DFT results

amorphous SiO2 with 4.1 OH per nm², reaction Ru(tmm)(CO)3 → Ru(tmm)(CO)2* + CO (Ru(tmm)(CO)3 = tricarbonyl(trimethylenemethane)ruthenium) at a full inhibitor layer of 2,2,6,6-tetramethyl-3,5-heptanedione (enol) (bound by Hthd + OH* → C11H19O2* + H2O; 1.4 per nm²), less one molecule per cell,, 1.45 nm² cell, gas at 10 Pa / transition-state theory on r2SCAN+rVV10 (remark: not checked against measurements; from a constrained structure, not a true saddle; one patch of a glass that a learned potential made; the constraint may raise the top; the slab has a lower form; with estimated vibrations) / log₁₀ of the net reaction rate per surface site (s⁻¹) at 150 °C, side reactions ignored: -20.0 / log₁₀ of the net reaction rate per surface site (s⁻¹) at 250 °C, side reactions ignored: -16.5 / log₁₀ of the net reaction rate per surface site (s⁻¹) at 350 °C, side reactions ignored: -14.1
amorphous HfO₂ with 6.7 OH per 100 Å² of surface, reaction [CH3O3S]* + HfCp(NMe2)3 → NMe2* + [CH3O3S]Hf(C5H5)(NMe2)2* (HfCp(NMe2)3 = (cyclopentadienyl)tris(dimethylamido)hafnium) at a full inhibitor layer of methanesulfonic acid (bound by MeSO3H + OH* → CH3SO3* + H2O; 4.2 per nm²), less one molecule per cell,, 1.19 nm² cell, gas at 10 Pa / transition-state theory on optB88-vdW//r2SCAN+rVV10 (remark: not checked against measurements; from a constrained structure, not a true saddle; one patch of a glass that a learned potential made; the product can fall back, so it assumes a further step that takes 1 s; the reference layer relaxed to a lower form; with estimated vibrations) / log₁₀ of the net reaction rate per surface site (s⁻¹) at 150 °C, side reactions ignored: -16.2 / log₁₀ of the net reaction rate per surface site (s⁻¹) at 250 °C, side reactions ignored: -14.5 / log₁₀ of the net reaction rate per surface site (s⁻¹) at 350 °C, side reactions ignored: -14.8